First-principles data

formula  symmetry  case  measured  functional  remark  result
Zn2STe  R3m  (11-20) surface, 6.1 Å film  bulk ZnS0.5Te0.5 (alloy): band gap = 2.36 eV  WC  -  calculated Eg 1.85 eV
TlFe2Se2  I4/mmm  -  -  HSE12s  -  maximum spin magnetic moment on a single atom 3.311 μ_B
CsCl-type AlDy  -  (110) face, 5.0 Å film  -  r²SCAN  -  DOS within ~0.2 eV of EF 2.019 states/eV per atom; spin polarization near the Fermi level -68.86 %; maximum spin magnetic moment on a single atom 4.743 μ_B
FeRuSrGe2  I-4m2  (100) face, 6.1 Å film  -  GGA-PBEsol  -  γ_surf 1.50 J m⁻²
Ba4Mo2S5O3  C2/m  -  -  GGA-PBEsol  -  average volume per atom 20.3 Å³ per atom
HfNb2Al2  P4/mbm  Hg substituting for Al, 1 in 12  -  r2SCAN+rVV10  -  ΔE_sub 1.73 eV
BiSAt  P21/m  neutral Cu interstitial, 24-atom cell  -  r2SCAN+D3(BJ)  -  maximum host-atom displacement 0.397 Å
SrAg2Te2  P-3m1  neutral Ag vacancy, 45-atom cell, from the pure elements  -  HSE  doubtful: it includes the strain energy of another functional's geometry  defect formation enthalpy ΔHf 0.88 eV
BaSrRu2O6  I-42m  -  -  MACE-MPA-0 (machine-learned potential)  without LO-TO splitting  highest phonon wavenumber at q = 0 (without LO–TO splitting) 567 cm-1
KLiMnCl6  P312  (11-20) surface, 6.2 Å film  -  HSE  -  γ_surf 0.12 J m⁻²
Fe6GaGe  P-6m2  neutral Ge-on-Fe antisite (site 2 of 2), 24-atom cell, from the pure elements  -  vdW-DF-cx  doubtful: it includes the strain energy of another functional's geometry  defect formation enthalpy ΔHf 0.59 eV
Co3Mn  P-6m2  (11-20) face, 3.7 Å film  -  GGA-PBEsol  -  DOS within ~0.2 eV of EF 1.125 states/eV per atom; spin polarization near the Fermi level -44.70 %
Ir3Rh3Al8  Pm  -  -  r²SCAN  -  mean bond length at the Ir site for 11-fold coordination 2.686 Å; mean bond length at the Rh site for 11-fold coordination 2.660 Å
ordered NbWSe2.5Te1.5  P1  Bi_Te (site 3 of 3), 1 in 6  -  SCAN+rVV10  doubtful: it includes the strain energy of another functional's geometry  ΔE_sub 1.01 eV
Hf3GaN  Cmcm  neutral Hf interstitial, 30-atom cell  -  HSE  -  DOS within ~0.4 eV of EF 0.373 states/eV per atom
MoSTe  P6_3mc  N_S, 1 in 8  -  HSEsol  doubtful  total spin moment per cell 0.500 μ_B; maximum spin magnetic moment on a single atom 0.121 μ_B